Calculated properties

Crystal & Space group & System & Theory & Remark & Result \\
\hline
ZnEt2 adsorbed on amorphous Si3N4 with 4.3 F and 4.3 NH per nm² & - & coverage 0.86 per nm², intact & r2SCAN+rVV10 & one small patch, and a learned potential made the glass; the surface is metastable, as it has a lower form & adsorbate net charge from Bader analysis 0.02 e; vacuum energy level shift on adsorption -0.06 eV \\
(101) face of alpha-cristobalite SiO2 carrying 4.9 hydroxyls per square nanometre as single silanols & - & C atom (in C8H17CoN2; bonded to 3 H and C; C-C 1.52 Å; one of 4 alike) of the adsorbed product of the step O-H* + Co(iPr-amd)2 → O-Co(iPr-amd)* + HiPr-amd (iPr-amd = N,N'-diisopropylacetamidinato), adsorbed at an areal density of 0.61/nm² & r2SCAN ΔSCF on r2SCAN+rVV10 geometries & its lab check passed, but had no case like this; the product may have lower forms & binding energy Eb of the carbon 1s level with respect to the vacuum level of the surface without adsorbates (calibrated to one measured line) 290.08 eV \\
a-InZnO (In:Zn = 1:5) & - & Zn atom (bonded to 5 O; to 4 O without the defect; 3.70 Å from the defect) at an O vacancy with one H 2.6 Å away (charge +1; as H on metal; the missing O was bonded to 1 In and 3 Zn; the metals nearest to the vacant site are Zn at 2.4 Å, Zn at 2.6 Å, Zn at 2.7 Å, In at 2.9 Å and Zn at 3.1 Å) & DFT-r2SCAN & such values missed their lab check; a learned potential made the glass; includes a lasting rearrangement of the glass & electric quadrupole interaction constant C_Q(⁶⁷Zn) -23.6 MHz; electric field gradient asymmetry parameter 0.04 \\
C substituting for O, with H added, near the a-Al2O3/a-InGaZnO4 interface & - & z = 3.5 Å into amorphous InGaZnO4, with z = 0 at interface 2 & TASK & one site in one model; one charge is only metastable; the glass itself may hold the carrier; the passivant doesn't stay bonded at the defect; includes a wider rearrangement of the stack; an unsure charge correction; the same calculation in HSE06 missed its lab check & defect level (+5/+4) above EV of a-InGaZnO4 3.26 eV \\
Al(CH3)3* → Al(CH3)2* + CH3* on F-precovered, Al-terminated Al3Ta(110) (15.1 F/nm²) & - & A = 1.4 nm² & harmonic transition-state theory on r2SCAN+rVV10//rev-vdW-DF2 & the same calculation in rev-vdW-DF2 missed its lab check on clean surfaces' barriers; the layer has a lower arrangement that the search missed; the surface itself rearranges; counts from the reactant's rearranged layer; the top may be too high, as its layer is in a higher form than the reactant's; the search may have missed a lower arrangement of the layer; may include a further rebuilding of the surface; the path may rise further; any barrier to entering the layer is left out; only an estimate, as no saddle converged; may be too fast, as any rise to the separated fragments isn't counted & log10 γ (reaction probability per gas-phase collision with the surface, no blocking by the layer, 300 °C) 0.0 \\
zinc-blende GaAs & F-43m & Cr on Ga's site, in its lowest form at each charge & DD-r2SCAN & - & defect relaxation volume for q = 0 1.2 Å3; lower bound over defect orientations of the formation energy change per unit tensile biaxial strain in the (001) plane, defect charge 0 -42 meV/%; largest (most positive or least negative) strain derivative of the formation energy among defect orientations, (001) biaxial tension, q = 0 11 meV/%; strain derivative of the defect formation energy for uniaxial stress along [110] (tensile strain positive), charge state 0, minimum over defect orientations -56 meV/%; strain derivative of the defect formation energy for uniaxial stress along [110] (tensile strain positive), charge state 0, maximum over defect orientations 14 meV/% \\
baddeleyite-type HfO2 & - & point defect W_i, total magnetic moment 0 μB for q = +2 and 1 μB for q = +1 & DD-r2SCAN & - & trap level Et − Ev (+1/+2) 4.29 eV; trap depth Ec − Et (+1/+2) 2.29 eV \\
HfSiO4 & I41/amd & La on Hf's site, charge +1, spin 1, about C1 symmetry, nucleus: Si with 4 O at 1.60 to 1.65 Å, 1.65 Å from the atom with the most spin, mean of 2 alike & r2SCAN on HSE06 geometries & the defect's images may have set the spin's place & integrated spin magnetization in the atom's Voronoi volume -0.009 electrons \\
oxygen vacancy (V_O) in amorphous indium scandium oxide with In:Sc = 5:1 & - & site-averaged value & HSE06 (relaxed in HSE06) & a learned potential made the glass; not checked against measurements; the RPA puts such levels lower in energy; leaves out sites that trap nothing; at some sites another trap is over 1 eV lower & trap depth Ec − Et (0/+2) -0.38 eV; depth of the ε(+2/0) transition level below the CBM, after any downhill hop at each charge -0.54 eV; EC − ε(+2/0), both charge states at one site -0.09 eV \\
a-InGaO (In:Ga = 1:1) & - & Ga atom (bonded to 5 O at 1.87 to 2.01 Å), sample 5, generated by quenching, no defect introduced & LAK on r2SCAN geometries & such values missed their lab check; a learned potential made the glass & C_Q(⁷¹Ga) -11.5 MHz \\
Al in place of Hf at the 180° domain wall on (010) in polar orthorhombic (Pca21) HfO2 & - & with the tetragonal pattern kept and the polar layers in register, at +1% biaxial strain across the polar axis, charge -1, defect at (0, 0, 0) of the non-polar parent's cell, one defect per 53 Å² of wall & r2SCAN+rVV10 & not checked against measurements; uncorrected for its images' field, which can attract the wall & defect–wall interaction energy, with attraction counted as positive 0.483 eV; magnitude of the defect energy difference between the two domains 0.000 eV \\
reaction Ni(tmeda)Cl2* → Ni(tmeda)Cl* + Cl* on Ni/Si-terminated NiSi(111) precovered with 2.6 Si per nm² & - & 1.54 nm² cell, tmeda: tetramethylethylenediamine & optB88-vdW//rev-vdW-DF2 & the same calculation in rev-vdW-DF2 missed its lab check on clean surfaces' barriers; the surface itself rearranges; further bonds break past the saddle; it binds differently on the clean surface & ΔETS relative to the clean surface (gas-phase reference for both) 0.39 eV \\
Ni2Al3 & P-3m1, trigonal & Ge solute, rich limits from the elemental reference phases or the onset of spontaneous vacancy formation, neglecting secondary compound phases & DFT-r2SCAN & this method missed its lab check; this route is in doubt & Ni-rich equilibrium activation enthalpy of diffusion via V_Ni, with its most stable site as the zero of energy 7.43 eV; activation energy for Al-vacancy-mediated diffusion at equilibrium under Ni-rich conditions, referenced to the most stable site 2.85 eV; activation energy for Ni-vacancy-mediated diffusion at equilibrium under Al-rich conditions, referenced to the most stable site 3.20 eV; Al-rich equilibrium activation enthalpy of diffusion via V_Al, with its most stable site as the zero of energy 3.94 eV \\
reaction Al(CH3)2Cl* + CuI* → Al(CH3)2ClI* + Cu* on Al/Cu-terminated η2-CuAl(001) (axes b < c < a) & - & - & harmonic transition-state theory on optB88-vdW//rev-vdW-DF2 & the same calculation in rev-vdW-DF2 missed its lab check on barriers; no saddle was found on the path; further bonds break past the saddle & log10 of the forward rate constant in s⁻¹ at 200 °C, per site at unit coverages 5.0; log10 of the forward rate constant in s⁻¹ at 300 °C, per site at unit coverages 6.7; log10 of the forward rate constant in s⁻¹ at 400 °C, per site at unit coverages 7.9; log₁₀(k_−1/s⁻¹), reverse step, per site with θ = 1 for each reacting adsorbate, T = 300 °C 10.9 \\
O vacancy near the interface of Al2O3 on cation-terminated In0.5Ga0.5As(001) & - & 1.0 Å into the amorphous Al2O3 from interface 1, the upper cation-terminated (001) face of In0.5Ga0.5As against Al2O3, total charge +2, reaction: H in the O vacancy + H on a nearby anion → the vacancy + H2 & HISS + transition-state theory with a kT/h prefactor & one path at one site in one model; not checked against measurements & log₁₀ of the forward reaction rate (s⁻¹) including zero-point energy at 125 °C 2.9; log₁₀ of the forward reaction rate (s⁻¹) including zero-point energy at 400 °C 7.2; log10 of the ZPE-corrected reverse rate constant in s⁻¹ at 125 °C 8.3; log10 of the ZPE-corrected reverse rate constant in s⁻¹ at 400 °C 10.4 \\
GaN & - & Va_N–Mn_Ga complex, charge +2, spin 3/2, about Cs symmetry, nucleus: Ga with 3 N at 1.89 to 1.90 Å, 3.48 Å from the atom with the most spin, mean of 2 alike & PBEsol on HSE06 geometries & may be spin-contaminated & ⁶⁹Ga nuclear quadrupole coupling eQV_zz/h 80.1 MHz; integrated spin magnetization in the atom's Voronoi volume -0.105 electrons \\
clean (110) facet of RuAl & - & ordered monolayer of the alcohol C12H26O (R-OH → RO* + ½ H2, R = dodecyl), 5.32 molecules/nm², 2 per cell & optB88-vdW on rev-vdW-DF2 geometries & this kind of calculation missed its lab check; r2SCAN+rVV10's magnetism here may be an artefact; such changes were mostly too negative; noisy by about 0.05 eV & ΔΦ -2.16 eV \\
α-In2Se3-type monolayer of AlInSeTe2 with Te-Al-Se-In-Te stacking from the bottom & - & polar AbBaC form on its own relaxed cell, reference the polar form with the fourfold metal on the bottom side & DFT (LDA) & not checked against measurements; the gap closes away from the polar form, so it's sensitive to the k-mesh & energy relative to the polar phase 14.04 meV per 5-atom cell \\
decomposition of MoO2Br2* into MoO2Br* and Br* over the Mo/Si-terminated (110) facet of MoSi2 in its tetragonal phase & - & - & r2SCAN+rVV10//rev-vdW-DF2 & this method puts whole depositions too far uphill & reaction energy for separately adsorbed reactants and products 0.15 eV \\
reaction Cu(hfac)(cod)* → Cu(cyclo[CH2CH2CHCHCH2CHCHCH])(hfac)* + H* on Al/Cu-terminated θ-CuAl2(101) & - & cod: 1,5-cyclooctadiene, hfac: hexafluoroacetylacetonate & r2SCAN+rVV10//rev-vdW-DF2 & the same calculation in rev-vdW-DF2 missed its lab check; it probably has a faster way to split; further bonds break past the saddle & ETS − EIS, with the adsorbed reactant as initial state 1.38 eV; ETS relative to the gas-phase reactant -1.47 eV \\
wurtzite AlN & P63mc & Ca on Al's site next to interstitial H, in its lowest form at each charge & DFT-HSE06 & not checked against measurements & defect relaxation volume for q = 0 13.7 Å3; rate of change of formation energy with (001) in-plane biaxial tensile strain at charge 0 -308 meV/%; ∂E_form/∂ε for [100] uniaxial loading with free lateral relaxation, tensile strain positive, charge 0 -109 meV/% \\
alpha-Al2O3 & R-3c & N on O's site next to Zn on Al's site, charge +1, spin 1/2, about C1 symmetry, nucleus: N with 1 O at 1.42 Å, 2 Al at 1.94 to 2.03 Å and 1 Zn at 2.22 Å, part of the defect and with the most spin & DD-PBE0 on HSE06 geometries & this charge is never the stable one & isotropic part of the nitrogen-14 hyperfine tensor 32.7 MHz; ¹⁴N anisotropic hyperfine constant b (A∥ = a + 2b) 39.6 MHz; ¹⁴N nuclear quadrupole coupling constant -7.61 MHz; integrated spin magnetization in the atom's Voronoi volume 0.738 electrons \\
(111) surface of β-PbF2 & - & reaction Pb* + 2 F* + Zn(C2H5)2(g) → Pb vacancy + PbF(C2H5)(g) + ZnF(C2H5)(g) at a top Pb atom (originally bonded to 7 F), cell area 1.35 nm² & RPBE//r2SCAN+rVV10 & r2SCAN+rVV10 missed its lab check on which materials etch; may include a rearrangement of the surface; the vacancy's form may be peculiar to r2SCAN+rVV10 & energy of the overall reaction per atom removed 3.32 eV \\
gas-phase ligand exchange MoCp2Cl2 + AlCl3 → MoCpCl3 + AlCpCl2 & - & - & PW6B95-D3(BJ)//ωB97X-D3(BJ) & not checked against measurements & enthalpy change of the reaction at 298 K 102.3 kJ/mol \\
1L CuGaP2Se6 (CuInP2S6 prototype) & - & polarization up, relaxed from polar initial positions & DFT (LDA) & not checked against measurements; another form is lower than the polar one & valence-band maximum (VBM) vs. vacuum above the slab -5.488 eV; conduction band edge with respect to the vacuum level above the slab -4.581 eV \\
Si & - & In_Si–C_Si complex, charge 0, spin 1/2, about Cs symmetry, nucleus: Si with 3 Si at 2.33 to 2.35 Å and 1 In at 2.56 Å, 4.05 Å from the atom with the most spin & DFT-HSE06 & the cell is far too small for this state; the isotropic part lacks core polarization & ²⁹Si isotropic hyperfine coupling constant 5.45 MHz; ²⁹Si anisotropic hyperfine parameter b (with A∥ = a + 2b) -1.74 MHz \\
interstitial C at the coincidence interface of Si-terminated NiSi2(111) with N-terminated TiN(111) & - & one solute atom per 0.88 nm², matched at 7:12 surface cells, rotated by 10.9°, TiN strained by -2.8% and -2.8% & DFT-PBEsol & the same calculation in r2SCAN missed its lab check; an idealized interface, with no sites tried inside the TiN; the conductor would break within itself first; the fracture surfaces are metastable & Rice-Wang change in cleavage work per impurity atom (negative when embrittling), impurity left on the TiN side of the cleaved interface -1.62 eV \\
the transition state of the gas-phase ligand exchange WOF4 + BCl3 → WOClF3 + BCl2F & - & singlet path, step 2 of 2 & ωB97X-D3(BJ) & - & r(B–F) for the bond made in the reaction 1.39 Å; MBO of the B–F bond that forms in the reaction 0.91 \\
an O vacancy with 2 La in place of 2 Hf beside it near the interface of amorphous HfO2 on amorphous InGaZnO4 & - & 5.7 Å into the amorphous HfO2 from interface 1 & DFT-HSE06 & one site in one model; a metastable level; involves a charge at which the stack's own anions bond to each other; this method missed its lab check & defect level (+2/+1) above EV of a-InGaZnO4 2.37 eV \\
amorphous In-Ga oxide (In:Ga = 2:1) & - & O atom (neighbours In at 2.08 Å (which has 5 O), In at 2.18 Å (6 O), In at 2.18 Å (6 O), In at 2.25 Å (6 O)), defect-free, quenched sample 4 & r2SCAN ΔSCF & not checked against measurements; a learned potential made the glass & O 1s BE shift vs. mean O BE of the defect-free film 0.41 eV \\
SiH4(ads) → SiH3(ads) + H(ads) on Si-terminated IrSi(011), axes b < a < c, at an Si precoverage of 7.6 nm⁻² & - & A = 1.57 nm² & optB88-vdW//rev-vdW-DF2 & not checked against measurements & reaction energy for separately adsorbed reactants and products -0.90 eV \\
reaction TiCpCl3* + SiI3* → TiCpCl2* + SiClI3* on Si/Ti-terminated C54-TiSi2(131) (axes a < b < c) & - & - & harmonic transition-state theory on RPBE//rev-vdW-DF2 & only an estimate, as no saddle converged; a reactant or product has no intact minimum & log10 of the forward rate constant in s⁻¹ at 200 °C, per site at unit coverages -6.6; log10 of the forward rate constant in s⁻¹ at 300 °C, per site at unit coverages -3.3; log10 of the forward rate constant in s⁻¹ at 400 °C, per site at unit coverages -1.0 \\